According to PET-OMAD-S (machine-learned potential), AlWCP [P3m1] has a C44 of 46.53 GPa, a Poisson's ratio (Hill) of 0.369, a longitudinal acoustic velocity (polycrystalline average) of 5.531 km s⁻¹, an aggregate shear-wave velocity V_S of 2.521 km s⁻¹ and a Θ_D (elastic) of 341.2 K.
According to SevenNet-l3i5 (machine-learned potential), NbMoN2 [P-3m1] has a C44 of 81.51 GPa.
At the Stillinger-Weber (force field) level, CdZn4S5 [I-4m2] shows a C44 of 25.36 GPa, a Poisson's ratio (Hill) of 0.344, a longitudinal acoustic velocity (polycrystalline average) of 5.071 km s⁻¹, an aggregate shear-wave velocity V_S of 2.474 km s⁻¹ and a Θ_D (elastic) of 301.2 K.
According to PET-OMat-S (machine-learned potential), La2AgZn [P4/mmm] has a C44 of 25.78 GPa, a Poisson's ratio (Hill) of 0.297, a longitudinal acoustic velocity (polycrystalline average) of 3.276 km s⁻¹, an aggregate shear-wave velocity V_S of 1.760 km s⁻¹ and a Θ_D (elastic) of 194.2 K.